Calculated properties

Q: What does harmonic transition-state theory on rev-vdW-DF2 give for the dissociation of Mo(N(CH3)2)4* into Mo(CH3NCH2)(N(CH3)2)3* and H* on Mo(110) with 14.3 preadsorbed Si atoms per nm² (1.75 nm² cell) (remark: this method missed its lab check on clean surfaces' barriers; includes a transfer of charge that depends on the cell, and is probably overstated)?
A: The log10 of the forward rate constant in s⁻¹ at 200 °C is 6.6, the log10 of the forward rate constant in s⁻¹ at 300 °C is 7.6 and the log10 of the forward rate constant in s⁻¹ at 400 °C is 8.3.

Q: What does ωB97M-V//ωB97X-D3(BJ) give for the gas-phase dissociation IrCp(CO)(NCMe) → IrCp(CO) + MeCN (NCMe: acetonitrile) (remark: not checked against measurements; a ground state's spin is unsure)?
A: The BDE at 0 K is 1.58 eV.

Task: estimate the RPBE//r²SCAN+rVV10 result for the reaction Br* + H* → HBr(g) (recombinative desorption) at two neighbouring atoms of a step's edge (C-Br and C-H) on H-covered 4H-SiC(0001) with bilayer steps, apart from the reacting sites (2.62 nm² cell) (remark: r2SCAN+rVV10 missed its lab check on barriers; a spin crossing wasn't calculated; no saddle was found).
Answer: reaction barrier 2.51 eV

Task: estimate the r²SCAN+rVV10//rev-vdW-DF2 result for dissociation of adsorbed CH2NH2 into CH2NH* and H* on Si-terminated NbSi2(10-12) (remark: not checked against measurements).
Answer: ΔE_rxn (species adsorbed separately) -0.10 eV

Task: estimate the r2SCAN meta-GGA result for the C_O–Si_Zr center in monoclinic ZrO2 (P2_1/c, No. 14) (charge +2, on the O site with 3 Zr at 2.05 to 2.16 Å).
Answer: Bader atomic charge at a single O site (distance to defect centre: 1.9 Å) -1.21 e, Bader atomic charge at a single O site (distance to defect centre: 2.0 Å) -1.25 e, Bader atomic charge at a single O site (distance to defect centre: 2.3 Å) -1.47 e, Bader atomic charge at a single O site (distance to defect centre: 2.4 Å) -1.49 e, Bader atomic charge at a single Zr site (distance to defect centre: 2.7 Å) 2.55 e and Bader atomic charge at a single O site (distance to defect centre: 2.7 Å) -1.48 e

Q: What does DFT (PBEsol) give for Nb on Hf's site in a stack of monoclinic HfO2(010) between TiN(001) electrodes with 3.7 more O per nm² (2.9 Å from the electrode's outer plane at interface 1, at a site bonded to 6 O, 9.4×10¹³ per cm²) (remark: one site in one model)?
A: The number of electrons the electrode gains from the defect, from Bader analysis is 0.38 and the net Bader charge of the Nb atom is 2.70 e.

Task: estimate the PBEsol ΔSCF on HSE06 geometries result for an O atom (bonded to 1 H at 0.99 Å, 1 Al at 1.83 Å and 1 Ga at 1.96 Å; bonded to the added H; at the interface) at an O vacancy with added 2 H (charge +4; 0.7 Å into the amorphous InGa3Zn2O8 from the interface) in a stack of amorphous Al2O3 on amorphous InGa3Zn2O8 (remark: atoms' shifts narrowly missed their lab check; one small model of the interface; includes a wider rearrangement of the stack; the passivant doesn't stay bonded at the defect).
Answer: E_B(O 1s, with defect) − E_B(O 1s, same atom without defect) 2.98 eV, O 1s ΔBE, initial-state part (with defect minus without, same atom) 2.40 eV and ΔE_B^final(O 1s), screening term only, vs. the same atom without the defect 0.58 eV

Task: estimate the r²SCAN+SOC result for GaLa3 (Pm-3m, No. 221) (r2SCAN structure) (remark: the lattice has imaginary phonons at 295 K in one or more functionals).
Answer: v_F (Fermi-surface average) 3.96 ×10⁵ m/s